orthorhombic SnGeSTe (Pmn2_1, #31) was studied in vdW-DF3-opt1, where its electron effective mass equals 0.40 m0. Within TM, orthorhombic TiCr3 (Immm, #71) is found to have a formation energy of 0.07 eV per atom. Within PET-MAD-S 1.6+D3(BJ) (machine-learned potential), orthorhombic NaAgTe (Cmme, #67) is found to have a min. optical phonon freq. at Γ (imag. as negative) of 31.63 cm-1. monoclinic Te2AsPSe (C2/m, #12) was studied in DFT (PBEsol) (remark: doubtful: it includes the strain energy of another functional's geometry), where its ΔE_mix vs. R-3m Te2As2Se and R-3m Te2P2Se equals 8.227 meV per atom. Within DD-r²SCANH, trigonal Rb6OPo2 (P-3m1, #164) is found to have a calculated band gap of 2.85 eV. cubic CuBC4N4 (copper(I) tetracyanoborate) (P-43m, #215) was studied in r²SCAN+D4, where its calculated band gap equals 3.48 eV. Within DFT (PBEsol), Sn2Ge2S3Se (Cm) (+2% biaxial strain in the (001) plane) is found to have a strain energy of 4.328 meV per atom and a mean in-plane stress σ∥ (positive = tensile) of 1.473 GPa. Within r²SCAN+rVV10, D019 WCo3 is found to have a magnetic moment of 0.43 μ_B/atom.